CCSD(T)//ωB97X-D3(BJ) predicts that dissociative electron capture by gaseous PO(OH)2 to give P(OH)2 + O⁻ (remark: not checked against measurements) has a thermochemical threshold energy at 0 K of 3.99 eV.
r²SCAN on r²SCAN+rVV10 geometries predicts that free-standing α-Ga2O3 in the corundum structure (R-3c, (01-12) slab, thickness = 8 cation layers) (indexed with a = 5.0 Å, b = 5.0 Å, c = 13.4 Å, coverage of 3 H2O per 27 Å² on each surface) (remark: the same calculation in r2SCAN+rVV10 missed its lab check) has a surface energy (mean of both faces, relative to the crystal and free H2O at 0 K) of -0.6 J/m² and an energy change from the bare film (per H2O taken up, negative if favorable) of -1.194 eV.